Computed values

TiZrBa2O6 in P4/mmm (uniaxial strain ∥ [001]: -1%) was studied in PBEsol, where its calculated smallest direct gap equals 2.374 eV. Within HSE06, LiNbO3 (lithium niobate) in P2_1/c is found to have a calculated smallest direct gap of 4.950 eV. As measured, LiNbO3 (R3c) has a smallest direct gap of 4.3 eV (single crystal, 298 K, direct transition).